DFT results

Calculations on SrNiAgZn2 in Cmcm with r2SCAN+rVV10 yield a volume of 19.3 Å³/atom.

Calculations on K2MnCl4Br2 in I4/mmm with DD-r2SCANH yield a net moment of 0.33 μB/atom.

Calculations on TlCl2Br in Cm with HSE06+D3 yield a shortest distance from Tl to its first shell of neighbours of 2.595 Å and a longest distance from Tl to its first shell of neighbours of 2.731 Å.

Calculations on Cs2Ca2AsSb in P4mm with r²SCAN yield a volume of 40.4 Å³/atom.

Calculations on Cu3In2ScO6 in C2/m with r²SCAN (remark: doubtful) yield a hole mass (harmonic mean over directions) of 2.902 m_e.

Calculations on AgNi2AlO4 in I-42m (-1.2% biaxial strain in the (110) plane) with SevenNet-l3i5 (machine-learned potential) yield an energy relative to the unstrained cell of 1.014 meV/atom and a mean in-plane stress, positive in tension of -1.045 GPa.

Calculations on W2TiCr3 in Amm2 with MS1 yield an energy of formation of 0.11 eV/atom.

With PET-MAD-S 1.6 (machine-learned potential), we obtain for MgZnGeSe4 in I-4 an energy of formation of -0.78 eV/atom.